Calculated properties

With DFT (r2SCAN), we obtain for CoSi64 in P-43m a cobalt site moment of 1.13 Bohr magnetons.
With DFT (r2SCAN), we obtain for CrNi12Zn3 in P4/mmm a chromium site moment of -2.33 Bohr magnetons.
With r2SCAN+U, we obtain for Ag₅CuF₈ in #82 a copper site moment of 0.77 Bohr magnetons.
Calculations on Co₃Ni₂Pt₂ in #12 with DFT (r2SCAN) yield a nickel site moment of 0.82 Bohr magnetons and a platinum site moment of 0.37 Bohr magnetons.
With DFT (r2SCAN), we obtain for HfV₄Mo in #216 a vanadium site moment of 0.06 Bohr magnetons and a molybdenum site moment of -0.03 Bohr magnetons.
Calculations on NbMnB₄ in #191 with DFT (r2SCAN) yield a niobium site moment of -0.06 Bohr magnetons and a manganese site moment of 2.86 Bohr magnetons.
Calculations on LiTlNpF₆ in #163 with r2SCAN+U yield a neptunium site moment of 2.58 Bohr magnetons.
With DFT (r2SCAN), we obtain for CrAm₃N₅ in #140 a chromium site moment of 0.51 Bohr magnetons.
Calculations on HgPuBr₆ in #12 with r2SCAN+rVV10 yield a plutonium site moment of 4.03 Bohr magnetons.
Calculations on VFe4Ni3 in Immm with DFT (r2SCAN) yield a vanadium site moment of -1.45 Bohr magnetons.
Calculations on Rb4Pu3SbTe8 in R-3m with r2SCAN+rVV10 yield a plutonium site moment of 4.99 Bohr magnetons.
With DFT (r2SCAN), we obtain for Sc2MgZr3 in Cmcm a magnesium site moment of 0.04 Bohr magnetons.